Calculations on an ordered monolayer of the amine C4H11N (R-NH2 → RNH2*, R = butyl) on bare θ-TaN(0001), Ta termination (packing density 3.84 molecules/nm², 2 per supercell) with optB88-vdW on rev-vdW-DF2 geometries (remark: this kind of calculation missed its lab check; such changes were mostly too negative; noisy by about 0.05 eV) yield a change in work function after coating (Δφ) of -2.60 eV.

With harmonic transition-state theory on optB88-vdW//rev-vdW-DF2, we obtain for SiH3CH3(ads) → SiH2CH3(ads) + H(ads) on WSi2(112) (tetragonal, Si termination, F precoverage 16.9 nm⁻²) (supercell area of 1.24 nm²) (remark: the same calculation in rev-vdW-DF2 missed its lab check on clean surfaces' barriers; the surface itself rearranges; the layer rearranges into a lower form than its reference; the layer has a lower arrangement that the search missed; counts from the reactant's rearranged layer; the top may be too high, as its layer is in a higher form than the reactant's; may include a further rebuilding of the surface) a lg(k_fwd/s⁻¹) at 200 °C of -8.1, a lg(k_fwd/s⁻¹) at 300 °C of -4.7 and a lg(k_fwd/s⁻¹) at 400 °C of -2.4.

Calculations on the etch step (*Si)2(*SiF)SiF → the surface without it + SiF2(g) (SiF2 leaving, with its neighbour's F; doped with P; P in place of a subsurface Si, two bonds from the site) on silicon (100) surface in the 2×1 reconstruction with one fluorine atom at each end of every dimer (cell area 1.18 nm²) with r2SCAN+rVV10 (remark: this method missed its lab check on desorption; for the first to leave a perfect terrace; for very heavy doping, and the dopant's effect is uncertain by about 0.1 eV) yield a desorption energy E_des of the volatile product of 0.49 eV.

With ωB97M-V//r2SCAN+rVV10, we obtain for the reaction Zr* + NMe3(g) → Zr(NMe3)* at a top Zr atom (originally bonded to 6 F) on β-ZrF4(100) surface (1.54 nm² supercell) (remark: not checked against measurements) an energy of reaction for ligand uptake of -1.78 eV.

With optB88-vdW//rev-vdW-DF2, we obtain for CH3CH2OH(ads) → CH3CH2O(ads) + H(ads) on acetylacetonate-covered Rh(111) (1.9 ligands/nm²) (1.57 nm² cell, acac: acetylacetonate) (remark: the same calculation in rev-vdW-DF2 missed its lab check on clean surfaces' barriers; the barrier may be too high, as the path starts above the reactants' lowest state; the clean surface's cell may differ in width) a ΔEa,app (covered − clean), with gas-phase reference states of -0.01 eV.

Calculations on initially bare tetragonal SrTiO3(001), TiO2-ended, after replacing 5.0 O per nm² by 2 Br each (1.21 nm² cell) with r2SCAN+rVV10 (remark: a rebuilt layer, which a real surface needn't reach; from a provisional projection) yield an average ICOHP per intact Ti–O backbond prior to modification, for raised surface Ti coordinated to 3 added Br of -4.74 eV and an avg. intact Ti-O back-bond ICOHP (after modification, lifted surface Ti bonded to 3 added Br) of -6.27 eV.

With optB88-vdW//rev-vdW-DF2, we obtain for the reaction Ti(CH3)2Cp2* → Ti(cyclo[CCHCHCHCH])(CH3)2(Cp)* + H* on Si-terminated C54-TiSi2(111) precovered with 8.8 Cl per nm² (1.82 nm² cell) (remark: the same calculation in rev-vdW-DF2 missed its lab check on clean surfaces' barriers; the barrier may be far too high, as the path may not begin at the reactant's lowest pose; the surface itself rearranges; counts from the reactant's rearranged layer; the top may be too high, as its layer is in a higher form than the reactant's; may include a further rebuilding of the surface) an energy of the activated complex relative to the reactant in the gas phase of 1.90 eV.

With r2SCAN+rVV10, we obtain for a free-standing rutile (P42/mnm) TiO2(110) slab with 6 cation layers (2×1 cell, bare, doped with 1 N for O and 1 F for O per 38 Å² cell, dopants in the outermost cation layer) (remark: not checked against measurements) a smallest N-to-F distance r_min of 5.50 Å and an avg. bond-vector change (far from dopants) of 0.02 Å.

Calculations on a surface O atom (bonded to Si, and to V of the adsorbate; 0.4 Å below the adsorbate-free surface's top heavy atom) beside the adsorbed product of the step O-H* + VCl4 → O-VCl3* + HCl on α-cristobalite SiO2(101) with 4.9 single silanols per nm² (coverage 0.61 per nm²) with r2SCAN+rVV10 (remark: the product may have lower forms) yield an oxygen–silicon bond length of 1.64 Å and an O–V bond length to the adsorbate of 1.73 Å.

Calculations on an extra Sc atom in amorphous Si2N2O (mean over cells' lowest sites) with r2SCAN meta-GGA (remark: not checked against measurements; a learned potential made the glass; the guest binds to a flaw of the glass in some cells) yield a (3+/+) charge transition level above the VBM of 0.52 eV.

Calculations on a lone Zr ad-atom on Pt(100) with transition-state theory on r2SCAN+rVV10 (remark: this method missed its lab check on barriers) yield a jump rate per path along the easiest diffusion direction at 25 °C of 8.3e-13 s⁻¹, a jump rate per path along the easiest diffusion direction at 100 °C of 7.1e-08 s⁻¹, a jump rate per path along the easiest diffusion direction at 250 °C of 0.030 s⁻¹ and a jump rate per path along the easiest diffusion direction at 400 °C of 40 s⁻¹.

With harmonic transition-state theory on rev-vdW-DF2, we obtain for CCHC* → CHC* + C* over the Si-terminated HfSi(210) surface, axes b < c < a (remark: this method missed its lab check on barriers; the surface itself rearranges) a log10 of the reverse rate constant in s⁻¹ at 300 °C, per site at unit coverages of 3.0.